Calculated properties

DFT-PBEsol predicts that the (100) surface of RhAu<sub>4</sub> [I4/m] (9.5 Å film) has a work function of 5.33 eV.
DFT-PBEsol predicts that a film with its surfaces parallel to the (100) planes of Zr<sub>2</sub>AlSi<sub>2</sub> (about 8 Å thick (on the ordered crystal's own axes)) has a work function of 4.23 eV.
DFT-HSE06 gives the (10-11) surface of Co<sub>2</sub>Al<sub>3</sub> [R-3m] (9.4 Å film) a work function of 4.21 eV.
DFT-PBEsol gives the (010) surface of PdAg<sub>4</sub>Sn [C2/m] (8.5 Å film) a work function of 4.58 eV.
DFT-HSE06 gives the (100) surface of HfNbAu [P4/nmm] (8.5 Å film) a work function of 3.72 eV.
DFT-r2SCAN gives a film with its surfaces parallel to the (100) planes of IrNi<sub>3</sub>B<sub>2</sub> (about 11 Å thick ({111} on the underlying cubic axes)) a work function of 5.11 eV.
HSE12s predicts that the (110) surface of NbMo3 [Fm-3m] (8.9 Å film) has a work function of 4.55 eV.
SOGGA gives the (110) surface of BaSr<sub>2</sub>Zn [P4/mmm] (8.4 Å film) a work function of 2.51 eV.
HSEsol+SOC gives the (001) surface of ScPtAg [P4/nmm] (8.7 Å film) a work function of 4.72 eV.
r2SCAN+SOC gives the (100) surface of Nb<sub>5</sub>W<sub>4</sub> [I4/mmm] (9.7 Å film) a work function of 3.96 eV.
HSE03 gives the (001) surface of Ca<sub>2</sub>In<sub>2</sub>Bi<sub>3</sub> [C2/m] (10.5 Å film) a work function of 3.93 eV.
DFT-PBEsol gives the (101) surface of Ca<sub>3</sub>Ag<sub>2</sub>Zn [P4/mmm] (10.3 Å film) a work function of 3.19 eV.
DFT-PBEsol predicts that the (010) surface of Y2ZnSn [P21/m] (8.4 Å film) has a work function of 3.35 eV.
DFT-PBEsol gives the (11-20) surface of Sr2PdCuAs2 [P-6m2] (8.4 Å film) a work function of 3.73 eV.
DFT-r2SCAN predicts that a film with its surfaces parallel to the (010) planes of Hf<sub>3</sub>Pd<sub>2</sub>NiGaAl<sub>2</sub> (about 12 Å thick ({10-10} on the underlying hexagonal axes), with Cu for the outermost Pd) has a work function of 4.02 eV.
DFT-r2SCAN predicts that the (010) surface of IrNi<sub>5</sub>Zn<sub>6</sub> [Cmmm] (6.1 Å film) has a work function of 4.73 eV.
DFT-PBEsol predicts that the (010) surface of Sb<sub>4</sub>Se<sub>3</sub>Te<sub>3</sub> [Immm] (9.1 Å film) has a work function of 4.28 eV.
DFT-PBEsol gives the (11-20) surface of NiAgCu<sub>2</sub>Al<sub>6</sub> [P3m1] (4.1 Å film) a work function of 4.55 eV.
DFT-r2SCAN gives the (010) surface of La<sub>3</sub>GaSi [P2<sub>1</sub>/m] (7.3 Å film) a work function of 3.31 eV.
DFT-r2SCAN predicts that the (100) surface of RhPt [P4/nmm] (10.9 Å film) has a work function of 4.88 eV.
DFT-PBEsol predicts that a (100) film of Ti2C (about 10 Å thick) has a work function of 2.77 eV.
r2SCAN+rVV10 gives an atomically thin sheet of WSnS<sub>4</sub> [C2/m] (2 layers) a work function of 6.08 eV.
DFT-r2SCAN gives the (110) surface of Ir<sub>5</sub>CuAl<sub>4</sub> [P4/mmm] (4.2 Å film) a work function of 5.01 eV.
DFT-r2SCAN gives the (110) surface of Zr3TaSi2 [Fmm2] (9.0 Å film) a work function of 3.55 eV.
rev-vdW-DF2 predicts that the (100) surface of Cs<sub>2</sub>TcBr<sub>4</sub>I<sub>2</sub> [I4/mmm] (11.7 Å film) has a work function of 5.46 eV.
DFT (LDA) gives the (110) surface of TiIr8 [I4/mmm] (11.5 Å film) a work function of 5.03 eV.
r2SCAN+SOC gives the (010) surface of In<sub>4</sub>GaTe<sub>5</sub> [Immm] (12.3 Å film) a work function of 4.44 eV.
r2SCAN+D3(BJ)-ATM predicts that the (100) surface of BaGa<sub>2</sub>Ge<sub>2</sub> [I4/mmm] (4.5 Å film) has a work function of 3.54 eV.
DFT-r2SCAN predicts that the (101) surface of TiCo<sub>5</sub>Al<sub>4</sub> [P4/mmm] (5.6 Å film) (remark: doubtful) has a work function of 4.09 eV.
DFT-r2SCAN gives the (110) surface of ScPdAuZn [F-43m] (13.5 Å film) a work function of 4.06 eV.
DFT-PBEsol gives a neutral Ti antisite on the Zr site (Ti<sub>Zr</sub>) (site 1 of 2) in a sheet of Zr<sub>2</sub>TiPdTe<sub>8</sub> (36-atom cell) a work function of 4.68 eV.
DFT-r2SCAN gives the (10-10) surface of Sc<sub>3</sub>RuGa<sub>2</sub>Al<sub>3</sub> [P-62m] (22.9 Å film) a work function of 3.64 eV.